Computed values

crystal, case, method, remark, ⁷¹Ga quadrupole coupling C_Q (eQV_zz/h) [MHz], asymmetry ηQ of the quadrupole coupling tensor
amorphous Ga-Zn oxide (Ga:Zn = 5:1), "Ga atom (bonded to 5 O at 1.86 to 2.00 Å), defect-free, quenched sample 2", r²SCAN, such values missed their lab check; a learned potential made the glass, 6.0, 0.86